DFT (r2SCAN) run on CeUCu₂As₂O₂ [P4mm] finished: net magnetic moment = 0.29 μB/atom
r2SCAN+rVV10 run on K₅SnAs₃ [P2₁/c] finished: mean electron effective mass = 0.21 m_e
DFT (r2SCAN) run on Zr₃CrCo₈ [R3m] finished: theoretical band gap = 0.00 eV
DFT (r2SCAN) run on Li₄RhSnO₆ [C2] finished: theoretical least direct gap = 0.36 eV, theoretical band gap with spin-orbit coupling = 0.32 eV
r2SCAN+rVV10 run on Ga₂SnGeS₆ [Fdd2] finished: hole mass (along a) = 0.84 m_e, hole mass (along c) = 4.0 m_e, hole mass (along b) = 6.0 m_e
DFT (r2SCAN) run on Mo₄ZnAlC₂ [P-6m2] finished: absorption of a small sphere in water (400 to 700 nm) = 13 μm²/μm³, absorption of a small sphere in water (700 to 1350 nm) = 4.5 μm²/μm³
r2SCAN+U run on Sr₂CoFeO₆ [Cmmm] finished: nearest neighbours (Co–O) = 1.82 Å, nearest neighbours (Fe–O) = 1.85 Å, nearest neighbours (Sr–O) = 2.71 Å
DFT (r2SCAN) run on Cu2TeS [P-4m2] finished: states at the Fermi level = 0.57 per eV per atom
DFT (r2SCAN) run on FeCoGaSi [F-43m] finished: mean Bader basin volume (Fe) = 11.0 Å³, mean Bader basin volume (Co) = 11.3 Å³, mean Bader basin volume (Ga) = 10.2 Å³, mean Bader basin volume (Si) = 11.4 Å³
DFT (r2SCAN) run on K₄Ti₂(O₂)₂F₈·H₂O [C2/c] finished: electrons per atom (filled shells, H 1s) = 0.4, band centre from the valence band top (filled shells, H 1s) = -7.68 eV, electrons per atom (filled shells, F 2p) = 5.6, band centre from the valence band top (filled shells, F 2p) = -3.89 eV
DFT (r2SCAN) run on Na₂ReH₉ [Pnma] finished: electron density of states mass = 2.5 m_e, effective density of conduction states at 300 K = 1e+20 per cm³, distance to the next conduction band = 0.01 eV, hole mass = 6.2 m_e, hole density of states mass = 8.1 m_e, effective density of valence states at 300 K = 5.8e+20 per cm³
DFT (r2SCAN) run on Bi₂(O₂)F₆ [P2₁/c] finished: nearest neighbours (O–O) = 1.20 Å, nearest neighbours (Bi–F) = 2.15 Å
hybrid DFT (HSE06) run on TiNiIrAl [F-43m] finished: theoretical least direct gap = 1.37 eV
DFT (r2SCAN) run on Hf₂Zn [I4/mcm] finished: formation energy = -0.16 eV/atom
DFT (r2SCAN) run on Li₅SnAs₃ [C2/c] finished: mean Bader basin volume (Li) = 3.9 Å³, mean Bader basin volume (Sn) = 25.3 Å³, mean Bader basin volume (As) = 43.7 Å³
DFT (r2SCAN) run on SrTeO₄ [P2/c] finished: distance to the next valence band = 0.03 eV
DFT (r2SCAN) run on SrPd₃Cu₂ [P6/mmm] finished: shear modulus = 50.2 GPa, Young's modulus = 131 GPa, Poisson ratio = 0.31, density = 8.48 g/cm³, hydrostatic bulk modulus = 113 GPa, universal anisotropy index = 0.05
DFT (r2SCAN) run on Ga3Sn5 [P4/mmm] finished: mean Bader charge (Ga) = -0.04 e, mean Bader charge (Sn) = 0.02 e
r2SCAN+rVV10 run on CsTl₂Zn₂Cl₇ [R32] finished: formation energy = -1.47 eV/atom
r2SCAN+rVV10 run on CsCeNiS₃ [Cmcm] finished: largest spin moment within a sphere = 0.87 μB
r2SCAN+rVV10 run on Sr₂Sb₂S₅ [Ima2] finished: hole mass (along b) = 0.13 m_e, hole mass (along c) = 0.20 m_e, hole mass (along a) = 0.25 m_e
r2SCAN+SOC run on Y2TiSnO7 [Imma] finished: valence spin splitting = 0.00 meV, valence spin splitting coefficient α = 0.00 eV Å, conduction spin splitting = 0.00 meV, conduction spin splitting coefficient α = 0.00 eV Å
r2SCAN+rVV10 run on RbCdSnCl₅ [C2/c] finished: volume = 31.9 Å³/atom
DFT (r2SCAN) run on MgNi₅P [P4/mmm] finished: reflectance (450 nm) = 56 %, reflectance (550 nm) = 60 %, reflectance (633 nm) = 65 %, reflectance (650 nm) = 65 %